1. orthorhombic Bi2S2Se(100) surface (Immm), t_film = 12.2 Å: revTPSS electron affinity 3.76 eV